Calculated properties

Calculations on F randomly substituted for Al in cubic aluminum (space group Fm-3m, No. 225) (5.8 per 100 lattice sites) with PBEsol (remark: many defects may have changed form on relaxing) yield a closest F···F contact of 2.32 Å, a smallest separation between any fluorine atom and its nearest aluminum neighbour of 1.81 Å and a closest Al···Al contact of 2.60 Å.